DFT results

ordered Al0.2Ga0.8 in P4/nbm, in the unit cell of InGa4
functional: AM05
electronic DOS in a window of about ±0.2 eV centered on the Fermi energy: 0.416 states/eV per atom

FeCoPtNi in Pmmm
functional: PBEsol
formation energy per atom: -0.14 eV per atom

TiMoCu2 in P4mm
functional: SevenNet-0 (machine-learned potential)
remark: doubtful: it relaxed to a cell whose proportions differ from the given one's by over 8%; without LO-TO splitting
highest optical phonon frequency at Γ: 235 1/cm

FePtGeSi in P2_1
functional: PET-OMat-S (machine-learned potential)
remark: without LO-TO splitting
highest optical phonon frequency at Γ: 398 1/cm